First-principles data

We ran DD-RSH-CAM with spin-orbit coupling on ScY3O6 (Ia-3) and found that its calculated band gap is 6.7 eV.
When HfZnB4C16N16 (P-3m1) is calculated with HSE06 hybrid DFT, the calculated band gap is 0.0 eV.